## the reaction Ni(CH2CHCH2)(CH2CCH2)* → Ni(CH2CHCH2)* + CH2CCH2* on Si-terminated NiSi2(111)
r2SCAN+rVV10//rev-vdW-DF2 results
remark: this method puts whole depositions too far uphill
reaction energy (each species adsorbed separately): -0.70 eV

## low-density amorphous InGaZnO₄ (4.75 g/cm³), In atom (bonded to 6 O; 2.03 Å from the defect) at an O vacancy (charge +2; the missing O was bonded to 3 In and 1 Ga; nearest metals In at 2.0 Å, Ga at 2.2 Å, In at 2.4 Å, In at 2.8 Å and Zn at 3.5 Å)
r2SCAN results
remark: not checked against measurements; a learned potential made the glass; without the cell's charged background, about 0.2 eV higher per unit of positive charge; with the core hole its sign may differ
initial-state In 1s binding-energy shift (relative to its element's mean in the defect-free film): -0.20 eV
initial-state In 1s binding-energy shift (relative to the same atom without the defect): 0.05 eV

## monoclinic hafnium dioxide (P2₁/c, monoclinic), Al_Hf–N_O, charge -1, spin 1/2, on the O site with 3 Hf at a mean 2.08 Å, about C1 symmetry, nucleus: Al with 5 O at 1.85 to 2.12 Å and 1 N at 1.99 Å, part of the defect, 1.99 Å from the atom with the most spin
HSE06 results
remark: this charge is never the stable one
quadrupole coupling eQVzz/h of ²⁷Al: 4.62 MHz
field-gradient asymmetry η: 0.64
net spin on the atom (in its Voronoi cell): -0.004 electrons
net s spin on the atom (in its PAW sphere): -0.004 electrons
net p spin on the atom (in its PAW sphere): -0.004 electrons

## gaseous SeI2, name: selenium diiodide
CCSD(T)//ωB97X-D3(BJ) results
remark: not checked against measurements
vertical ionization energy: 8.48 eV
adiabatic ionization energy: 8.52 eV
adiabatic electron affinity: 2.42 eV

## an adlayer of Me-amd on Sc/Si-terminated ScSi(010) (axes c < a < b), 1.16 nm² cell, Me-amd: N,N'-dimethylacetamidinate
rev-vdW-DF2 results
remark: not checked against measurements; a forced packing, past saturation
mean formation energy per adsorbate (4.3 per nm², against CH4(g), NH3(g) and H2(g)): 2.89 eV

## 180° polarization domain wall on (112̄0) in wurtzite-structure AgI, inversion domain boundary running along the armchair direction
PBEsol results
remark: not checked against measurements
wall energy: 28.1 mJ/m²
barrier for the whole wall to move one step: 45.1 mJ/m²
change in polarization across the wall: 44.3 μC/cm²

## LuNi₂Ge₂ (I4/mmm, tetragonal), single-crystalline, specularity parameter p = 0, average over crystal orientations
RPBE + a Boltzmann size-effect model results
remark: not checked against measurements; its bulk resistivity comes from a calculation that missed its lab check
square-wire resistivity at 295 K (5 nm wide): 51.7 μΩ cm
square-wire resistivity at 295 K (10 nm wide): 39.5 μΩ cm
square-wire resistivity at 295 K (20 nm wide): 33.4 μΩ cm
square-wire resistivity at 295 K (50 nm wide): 29.9 μΩ cm

## reaction 2 RuCp2(g) + 3 SiH3N(CH3)2(g) → Ru2Si3(s) + 3 CH3NCH2(g) + 10 C2H2(g) + 6 H2(g)
ωB97M(2) with measured sublimation enthalpies and rev-vdW-DF2's formation energy of the solid results
remark: the same calculation in ωB97M-V missed its lab check
reaction enthalpy at 298 K: 21.09 eV

## wurtzite AlN (P63mc), Zr on Al's site next to a vacancy of N, in its lowest form at each charge
DD-r2SCAN results
remark: not checked against measurements
lowest principal value of the elastic dipole (positive if it expands the crystal) (charge -1, Fermi level at the valence band top): 2.4 eV
middle principal value of the elastic dipole (positive if it expands the crystal) (charge -1, Fermi level at the valence band top): 12.9 eV
highest principal value of the elastic dipole (positive if it expands the crystal) (charge -1, Fermi level at the valence band top): 17.5 eV

## the reaction CH3I* → CH3* + I* on Ir(111)
non-spin-polarized r2SCAN+rVV10//rev-vdW-DF2 results
remark: the same calculation in rev-vdW-DF2 missed its lab check; these minima needn't be the lowest
forward barrier from the local minimum just before the transition state: 0.485 eV
reverse barrier from the local minimum just after the transition state: 1.994 eV

## aqueous cleavage of the B-N bond of B(NH2)(OH)-NHB(NH2)2 (a cluster model of boron nitride) by HF2⁻, microsolvated by 3 extra waters, 1 mol/L etchant, associative route
ωB97M-V/C-PCM//B3LYP-D4 results
remark: this method missed its lab check; the change with temperature is unreliable
log10 of the Eyring rate per bond in s⁻¹ (80 °C, 1 mol/L of etchant): 1.3

## 4H-carborundum, Hᵢ, 4H phase, in the +1 charge state
PBEsol results
remark: rough, as it relaxed to another structure than r2SCAN's; that move may be an artifact of one k-point; rough, as its distortion may be an artifact of one k-point
distance from H to C (the nearest C): 1.14 Å
distance from H to Si (the 2 nearest Si): 1.88 Å
distance from H to C (the 2nd to 3rd nearest C): 2.14 Å
distance from H to Si (the 3rd nearest Si): 2.18 Å
distance from H to C (the 4th nearest C): 2.44 Å

## the reaction CCHC(C)CH(C)O* → CCHC(C)CHO* + C* on Ru(10-11)
rev-vdW-DF2 results
remark: not checked against measurements
reaction energy (each species adsorbed separately): -1.04 eV

## hexagonal SiC (4H, P6₃mc) with 3.0×10²¹ Bi atoms/cm³ occupying 6.25% of the C positions, charge-neutral periodic doping, hexagonal site bonded to 4 silicon atoms, cell fixed to the undoped r2SCAN lattice, dopant site symmetry 3m, no spin-orbit interaction
HSE06 on r2SCAN geometries results
remark: not checked against measurements; another form is close in energy, and other methods may prefer it; the valence band edge is ill-defined
calculated mean energy of the third-lowest minority-spin impurity band in the gap (above the valence band edge): 2.23 eV
calculated bottom of the third-lowest minority-spin impurity band in the gap (above the valence band edge): 2.04 eV
calculated top of the third-lowest minority-spin impurity band in the gap (above the valence band edge): 2.78 eV
filling of the third-lowest minority-spin impurity band in the gap: 33 %
share on Bi of the third-lowest minority-spin impurity band in the gap: 37 %
share on Bi's neighbors of the third-lowest minority-spin impurity band in the gap: 22 %

## bulk GaAs (F-43m) in which 3.7% of the gallium sites are occupied by silicon (impurity density 8.1×10²⁰ cm⁻³), periodic neutral impurities, r2SCAN lattice of the undoped host, spin-orbit coupling neglected
TASK on r2SCAN geometries results
remark: not checked against measurements
shift of the valence band edge on doping (aligned at the host's cores): -0.062 eV
spectral weight kept by the valence band edge: 98 %
share of the valence band edge on Si: 0.3 %
shift of the conduction band edge on doping (aligned at the host's cores): -0.164 eV
spectral weight kept by the conduction band edge: 82 %
share of the conduction band edge on Si: 7.1 %

## non-crystalline In–Ga–Zn oxide with [In]:[Ga]:[Zn] = 4:2:3, Zn atom (bonded to 4 O; 3.10 Å from the defect) at an O vacancy holding one H (charge -1; as H on metal; the missing O was bonded to 1 In, 1 Ga and 2 Zn; nearest metals Zn at 1.6 Å, In at 2.0 Å, In at 2.2 Å, Zn at 2.3 Å and Ga at 3.0 Å)
r2SCAN results
remark: such values missed their lab check; a learned potential made the glass; it may ionize in a larger cell; metals trap two of the electrons, and in HSE06 such forms are almost never as stable as charge +1
quadrupole coupling C_Q of ⁶⁷Zn: 15.5 MHz
field-gradient asymmetry η: 0.07

## pseudomorphic GaP/Si(001), Ga atom (bonded to 4 P at 2.36 Å; 8.2 Å into the GaP from the interface) in a stack
PBEsol ΔSCF on HSE06 geometries results
remark: atoms' shifts narrowly missed their lab check; one small model of the interface
core-level Ga 2p binding-energy shift (relative to the mean line inside the GaP): 0.00 eV
initial-state part of the Ga 2p shift (relative to the mean line inside the GaP): 0.00 eV
final-state (screening) part of the Ga 2p shift (relative to the mean line inside the GaP): 0.00 eV

## the aqueous equilibrium [VOCl2(OH)(H2O)2] ⇌ [VO2Cl2]⁻ + 2 H2O + H⁺
PBE0-D3(BJ)/SMD//B3LYP-D4 with 12 explicit outer waters results
remark: the same calculation in ωB97M-V/SMD missed its lab check; the method's mean absolute error on like measurements is 2.2 log units; a species may have a lower form
pKa at 25 °C: -4.0

## the reaction Ti(N(CH3)2)2Cl2* + AlH2* → Ti(N(CH3)2)2Cl* + AlH2Cl* on Al-terminated γ-TiAl(110)
harmonic transition-state theory on optB88-vdW//rev-vdW-DF2 results
remark: the same calculation in rev-vdW-DF2 missed its lab check on barriers
log10 of the forward rate constant in s⁻¹ (200 °C, per site at unit coverages): 7.1
log10 of the forward rate constant in s⁻¹ (300 °C, per site at unit coverages): 8.1
log10 of the forward rate constant in s⁻¹ (400 °C, per site at unit coverages): 8.8

## bare Au(111), ordered monolayer of the thiol C10H5F17S (R-SH → RS* + ½ H2, R = 1H,1H,2H,2H-perfluorodecyl), 3.43 molecules per nm², 1 per cell
r2SCAN+rVV10 on rev-vdW-DF2 geometries results
remark: not checked against measurements; without the herringbone reconstruction
work function of the uncoated surface: 5.28 eV

## non-crystalline In–Ga–Zn oxide with [In]:[Ga]:[Zn] = 4:1:1, O atom (bonded to 4 In at 2.10 to 2.29 Å), sample 4, generated by quenching, no defect introduced
r2SCAN with semicore states results
remark: such values missed their lab check; a learned potential made the glass; the sign means little, as η is near 1
quadrupole coupling C_Q of ¹⁷O: -1.96 MHz

## gas-phase reaction Si(iBu)Cl3 → SiCl3 + iBu
a collision-limit estimate on PBE0-D3(BJ) results
remark: not checked against measurements
log10 of an upper bound on the high-pressure rate constant in s⁻¹ (200 °C): -20.0
log10 of an upper bound on the high-pressure rate constant in s⁻¹ (300 °C): -13.0
log10 of an upper bound on the high-pressure rate constant in s⁻¹ (400 °C): -8.0

## a-Al₂O₃ (7.2 OH/nm²), MoCl5 adsorbed on a full inhibitor layer of methanethiol (bound by MeSH + OH* → CH3S* + H2O; 4.5 per nm²), surface cell area 1.11 nm²
transition-state theory on r2SCAN+rVV10 results
remark: not checked against measurements; one patch of a glass that a learned potential made; the slab has a lower form; with estimated vibrations
Arrhenius activation energy of molecular desorption (400 °C): 1.43 eV
log10 of the prefactor of molecular desorption in s⁻¹ (400 °C): 19.4
log10 of the rate constant of molecular desorption in s⁻¹ (250 °C): 5.6
log10 of the rate constant of molecular desorption in s⁻¹ (400 °C): 8.7
log10 of the rate constant of molecular desorption in s⁻¹ (550 °C): 10.6

## Nb2CS2 (R-3m), r2SCAN structure
r2SCAN+SOC results
remark: without dispersion, so weakly bound layers or chains may lie too far apart
mean Fermi velocity: 5.90 ×10⁵ m/s